Computed values

formula & space group & theory & remark & formation energy referenced to the P4/nmm phases of BaCaBi and BaSrBi [meV atom⁻¹] \\
\hline
Ba4Bi4CaSr3 & I-42m, no. 121 & PET-OMat-S (machine-learned potential) & doubtful: the cell and its end members may not have kept one structure & 2.703 \\